[r2SCAN-D4/SMD//B3LYP-D4 with no outer waters] aqueous conversion of [MoF4(H2O)2] (octahedral, triplet) to [MoF4(H2O)3] (capped octahedral, triplet), water gained or lost referenced to the liquid (remark: not checked against measurements; a structure keeps a stray imaginary mode): standard Gibbs free energy change at 25 °C = 14.6 kJ/mol
[PBE0-D3(BJ)/SMD//B3LYP-D4 with no outer waters] aqueous conversion of [Ti(C4H5NO4)(OH)2(H2O)] (distorted octahedral, singlet, ligand bound by 1 amine N and 2 carboxyl O) to [TiO(C4H5NO4)(H2O)3] (pentagonal bipyramidal, singlet, ligand bound by 1 amine N and 2 carboxyl O), balanced by liquid water; ligand, in any protonation state: iminodiacetate (remark: not checked against measurements): standard Gibbs free energy change at 25 °C = 22.7 kJ/mol
[LC-ωPBE-D3(BJ)/SMD//B3LYP-D4 with no outer waters] aqueous conversion of [Ru(C3H2O4)(H2O)4] (octahedral, singlet, ligand bound by 2 carboxyl O) to [Ru(C3H2O4)(H2O)5] (octahedral, singlet, ligand bound by 1 carboxyl O), balanced by liquid water; ligand, in any protonation state: malonate (remark: not checked against measurements): standard Gibbs free energy change at 25 °C = 22.0 kJ/mol
[r2SCAN-D4/SMD//B3LYP-D4 with no outer waters] aqueous conversion of [CrCl2(OH)3(H2O)]²⁻ (octahedral, quartet) to [CrCl2(OH)3]²⁻ (square pyramidal, quartet), water gained or lost referenced to the liquid (remark: not checked against measurements): standard Gibbs free energy change at 25 °C = 14.9 kJ/mol
[PBE0-D3(BJ)/SMD//B3LYP-D4 with no outer waters] aqueous conversion of [HfF2(OH)3(H2O)]⁻ (octahedral, singlet) to [HfF2(OH)3(H2O)2]⁻ (pentagonal bipyramidal, singlet), water gained or lost referenced to the liquid (remark: not checked against measurements): standard Gibbs free energy change at 25 °C = 35.1 kJ/mol
[LC-ωPBE-D3(BJ)/SMD//B3LYP-D4 with no outer waters] aqueous conversion of [Hf(O2)(OH)4(H2O)]²⁻ (distorted pentagonal bipyramidal, singlet, ligand bound by 2 O) to [Hf(O2)(OH)4]²⁻ (trigonal prismatic, singlet, ligand bound by 2 O), balanced by liquid water; ligand, in any protonation state: peroxide (remark: not checked against measurements): standard Gibbs free energy change at 25 °C = -10.7 kJ/mol
[r2SCAN-D4/SMD//B3LYP-D4 with no outer waters] aqueous conversion of [HfCl2(OH)3(H2O)]⁻ (octahedral, singlet) to [HfCl2(OH)3(H2O)2]⁻ (pentagonal bipyramidal, singlet), water gained or lost referenced to the liquid (remark: not checked against measurements): standard Gibbs free energy change at 25 °C = 30.2 kJ/mol
[LC-ωPBE-D3(BJ)/SMD//B3LYP-D4 with no outer waters] the aqueous conversion of [Cu(NCS)(H2O)5]⁺ (octahedral, doublet, ligand bound by 1 N) to [Cu(NCS)(H2O)4]⁺ (square pyramidal, doublet, ligand bound by 1 N), balanced by liquid water; ligand, in any protonation state: thiocyanate (remark: not checked against measurements): standard Gibbs free energy change at 25 °C = -1.2 kJ/mol